Simulation summary

[r2SCAN meta-GGA] Zr₄Nb₄Al₃Ga (space group Amm2) (remark: doubtful: the cell and its end members may not have kept one structure): mixing enthalpy with respect to I4/mmm ZrNbGa and I4/mmm ZrNbAl = 0.713 meV per atom
[HSE06 hybrid DFT] Zr₂Nb₂AlGa (space group Cmcm) (remark: doubtful: the cell and its end members may not have kept one structure): mixing enthalpy with respect to I4/mmm ZrNbGa and I4/mmm ZrNbAl = 1.825 meV per atom
[PET-MAD-S 1.6 (machine-learned potential)] Zr4Nb4AlGa3 (space group Amm2) (remark: doubtful: the cell and its end members may not have kept one structure): mixing enthalpy with respect to I4/mmm ZrNbGa and I4/mmm ZrNbAl = -1.683 meV per atom